Computed values

At the DFT-HSE06 level, B incorporated on Ge or Si sites at the boundary between the Ge layer and the underlying Si(111) (at a coverage of 1.95 × 10¹⁴ atoms cm⁻²) shows an energy relative to the main interface site (in place of Si, in the interior of Si) of 0.55 eV, an energy relative to the main interface site (in place of Ge, in the first atomic layer of Ge) of 0.00 eV, an energy relative to the main interface site (in place of Ge, in the second atomic layer of Ge) of 0.03 eV and an energy relative to the main interface site (in place of Ge, in the interior of Ge) of -0.12 eV. At the r2SCAN+rVV10 level, the Ni(111)–single-layer ZrNCl interface shows a unrelaxed work of separation of 0.388 J/m², a spacing of 2.922 Å, a work function of the contact of 5.072 eV and a change of vacuum level on adding the sheet of -0.339 eV. According to r2SCAN+rVV10 with HSE06 band edges, the hexagonal AlN(10-10)/orthorhombic SrCaGe(100) heterointerface has a valence offset (film less substrate) of -3.17 eV and a conduction offset (film less substrate) of 1.61 eV. At the HSE06 with spin–orbit coupling level, In0.5Ga0.5As/GaAs0.4375Sb0.5625 on InP(001) shows an electron barrier from the first layer into the second of 0.470 eV, a hole barrier from the first layer into the second of -0.429 eV, a theoretical first layer's gap of 0.652 eV and a theoretical second layer's gap of 0.693 eV.